First-principles data

We ran BEEF-vdW on Zn₂OS (I4̄2d) (-1.2% isotropic strain within the (100) plane) and found that its volume is 16 A^3/atom.

We ran HSE on tantalum germanide (TaGe) (P2₁3) and found that its near-Fermi-level density of states (DOS, window half-width ≈ 0.2 eV) is 0.271 states/eV per atom.